HgBi2O6 (#162) by r2SCAN => ρ 9.07 g/cc, formation energy with respect to competing phases 115 meV per atom, atomisation energy per atom 3.16 eV per atom, D(EF) 0.05 per eV per atom
FeBaBO4 (#159) by r²SCAN+U => ρ 4.74 g/cc
MnLi2TeO6 (#163) by r²SCAN+U => ρ 4.70 g/cc, formation energy with respect to competing phases -39 meV per atom
La3Sb2Te4 (#59) by r2SCAN => ρ 6.78 g/cc, formation energy with respect to competing phases 0 meV per atom, atomisation energy per atom 4.43 eV per atom, D(EF) 0.16 per eV per atom
β-SrSi2 (#141) by r2SCAN => ρ 3.51 g/cc, formation energy with respect to competing phases 14 meV per atom, D(EF) 0.28 per eV per atom [experiment: density = 3.51 g/cm³ (α-ThSi2 type, high-pressure high-temperature synthesised form, X-ray diffraction)]
SnIr2Zr2 (#71) by r2SCAN => ρ 11.88 g/cc, formation energy with respect to competing phases 134 meV per atom, atomisation energy per atom 6.53 eV per atom, D(EF) 0.85 per eV per atom
Mo2KF6 (#139) by r²SCAN+U => ρ 3.64 g/cc, formation energy with respect to competing phases 211 meV per atom, D(EF) 0.10 per eV per atom
Mn6Li5N6 (#25) by r2SCAN => ρ 4.11 g/cc, formation energy with respect to competing phases 87 meV per atom, atomisation energy per atom 3.82 eV per atom, D(EF) 0.22 per eV per atom
delafossite CuYO2 (#166) by r²SCAN+rVV10 => ρ 5.05 g/cc, formation energy with respect to competing phases 36 meV per atom, atomisation energy per atom 6.16 eV per atom
Mo2Cr7N10 (#10) by r2SCAN => ρ 6.44 g/cc, atomisation energy per atom 5.12 eV per atom, D(EF) 0.13 per eV per atom
Co2YGe2 (#139) by r2SCAN => ρ 7.40 g/cc, formation energy with respect to competing phases -67 meV per atom, atomisation energy per atom 4.82 eV per atom, D(EF) 0.48 per eV per atom
VZn2N3 (#36) by r²SCAN+D4 => ρ 5.46 g/cc, formation energy with respect to competing phases -122 meV per atom